## Al8Se5S3 in P3m1
PET-OMat-S+D3(BJ) (machine-learned potential) results
E$_{form}$: -0.7 eV atom⁻¹

## InBPBi in Pmm2, No. 25
MACE-MPA-0 (machine-learned potential) results
remark: doubtful: it relaxed to a cell whose proportions differ from the given one's by over 8%
E$_{form}$: 0.1 eV atom⁻¹

## BiSb3S6 in R3m
SevenNet-l3i5 (machine-learned potential) results
remark: doubtful: it includes the strain energy of another functional's geometry
E$_{form}$: -0.2 eV atom⁻¹

## TiSnBa$_{2}$O$_{6}$ in P4/mmm, No. 123, initial symmetry Pmm2
r2SCAN results
E$_{form}$: -2.9 eV atom⁻¹

## TaSi$_{5}$C$_{3}$Ge$_{3}$ in P3m1, No. 156
PET-OMAD-S (machine-learned potential) results
E$_{form}$: 0.3 eV atom⁻¹

## CuIrTi$_{2}$ in P2$_{1}$/m, No. 11
LDA results
E$_{form}$: -0.4 eV atom⁻¹

## Sn$_{3}$S$_{2}$Te in I4/mmm, No. 139
PBE results
E$_{form}$: -0.3 eV atom⁻¹

## Pb3STe2 in I4/mmm
rSCAN results
E$_{form}$: -0.5 eV atom⁻¹

## MgSiO$_{3}$ in R3c, No. 161
PBEsol results
E$_{form}$: -2.7 eV atom⁻¹
measured: MgSiO3 (enstatite, Pbca): formation enthalpy -1545.6 kJ/mol (298 K, assessed for consistency with phase equilibria)

## Cl2 Sb2 Sc1 Ta1 in P2/m
PET-MAD-S 1.6 (machine-learned potential) results
remark: doubtful: it includes the strain energy of another functional's geometry
E$_{form}$: -0.8 eV atom⁻¹

## NbScSr$_{2}$O$_{6}$ in P4/mmm, No. 123
PW91 results
E$_{form}$: -3.1 eV atom⁻¹

## Hf$_{4}$Mg$_{3}$SnO$_{12}$ in Im$\bar{3}$, No. 204
MACE-MPA-0 (machine-learned potential) results
E$_{form}$: -3.1 eV atom⁻¹

## PbNi$_{6}$Sb in P4/mmm, No. 123
MACE-MPA-0 (machine-learned potential) results
E$_{form}$: 0.0 eV atom⁻¹

## Nb$_{3}$AsP$_{2}$ in Cm, No. 8, Cm ordering, 42% unlike pairs
PBEsol results
E$_{form}$: -1.0 eV atom⁻¹

## RePtS$_{2}$Se$_{2}$ in P3m1, No. 156
PBE+D3(BJ) results
E$_{form}$: -0.1 eV atom⁻¹

## Mo$_{2}$VZr in P2/m, No. 10
SevenNet-l3i5 (machine-learned potential) results
E$_{form}$: 0.1 eV atom⁻¹